1. gas-phase reaction BI → B + I: PBE0-D3(BJ) (remark: not checked against measurements) bond dissociation enthalpy at 298 K 334.2 kJ/mol, reaction entropy at 298 K and 1 bar 101 J/(mol K)